Calculated properties

## Bi2SbS4 (Imma), -2% uniaxial strain along [100]
HSE06 results
volume: 26.2 Å3/atom

## Sc3Cu4 (I4/mmm), +0.8% (001) biaxial strain
r2SCAN results
volume: 16.4 Å3/atom

## Na3FeO4 (I4/mmm)
HSE06 results
remark: not the ground state
magnetization M: 0.62 μB per atom

## MgHg2Cd2Te5 (R3m)
r2SCAN results
formation energy from the elements: -0.51 eV/atom